Computed values

With rSCAN, we obtain for ordered Y2Mg0.5Zn0.5 (P4/mmm) a density of states within about 0.2 eV of the Fermi level of 1.254 states/eV per atom.
Calculations on YAgSn (P-6m2) with PET-OMAD-S (machine-learned potential) yield a shear modulus (Hill average) of 39.27 GPa, a Young's modulus (Hill average) of 99.75 GPa, an elastic constant C11 of 141.7 GPa, an elastic constant C12 of 66.09 GPa, an elastic constant C13 of 44.86 GPa and an elastic constant C33 of 85.66 GPa.
With DFT (r2SCAN), we obtain for Mg2ZnC3N6 (C2/m) (at p = 8 GPa) a lowest optical phonon at the zone centre (negative if imaginary) of 149.4 cm⁻¹, a mean electronic relative permittivity of 3.722 and a long-wavelength refractive index (mean over directions) of 1.929.
With hybrid DFT (HSE06), we obtain for HfRuRhIn (F-43m) a density of states within about 0.2 eV of the Fermi level of 0.080 states/eV per atom.